Calculated properties

Crystal, Case, Functional, Remark, Result
clean Ta(110), "surface Ta atom (bonded to 10 Ta, and to Cl of the adsorbate; 0.1 Å above the adsorbate-free surface's top heavy atom; one of 4 alike) beside reacted BCl3 (split into BCl (on Ta) and 2 × Cl (on Ta)), adsorbed at an areal density of 0.81/nm²", PBEsol ΔSCF on r2SCAN+rVV10 geometries, "its lab check passed, but had no case like this; other products may be lower", "EB(Ta 4f7/2) (EF = 0, calibrated to one experimental line) 22.03 eV; Ta 4f7/2 CLS relative to the substrate component 0.47 eV"
"bare, distorted (100) surface of cubic TaN", "surface Ta atom (bonded to 5 N, and to O of the adsorbate; 0.6 Å below the adsorbate-free surface's top heavy atom; one of 2 alike) beside intact adsorbed CF3COOH, adsorbed at an areal density of 0.65/nm²", PBEsol ΔSCF on r2SCAN+rVV10 geometries, "its lab check passed, but had no case like this; the thin slab distorts; the surface is metastable, as it has a lower form; the slab is probably too thin, so it may be 0.4 eV off; its calibration, in a metal, may not carry over", "EB(Ta 4f7/2) (EF = 0, calibrated to one experimental line) 23.93 eV"
amorphous Al2O3 with 7.2 OH groups/nm², "Ta atom (in C16H41N4Ta; bonded to 4 N, and to O of the surface) of reacted Ta(NtBu)(NEt2)3 (turned into C16H41N4Ta (with H2 from the slab, on O)), adsorbed at an areal density of 0.45/nm²", HSE06 ΔSCF on r2SCAN+rVV10 geometries, "its lab check passed, but had no case like this; one small patch, and a learned potential made the glass; the surface is metastable, as it has a lower form; its calibration, in a metal, may not carry over; other products may be lower; less sure for a transition metal in a compound", BE(Ta 4f7/2) relative to E_vac of the surface prior to adsorption (single-line experimental calibration) 29.51 eV
bare W(110), "Ta atom (in C8H24N4Ta; bonded to 4 N, and to W of the surface) of the adsorbed product of the step Ta(NMe2)5 → Ta(NMe2)4* + NMe2*, coverage 0.88 per nm²", r2SCAN ΔSCF on r2SCAN+rVV10 geometries, "its lab check passed, but had no case like this; its calibration, in a metal, may not carry over; the product may have lower forms; less sure for a transition metal in a compound", "EB(Ta 4f7/2) (EF = 0, calibrated to one experimental line) 23.90 eV"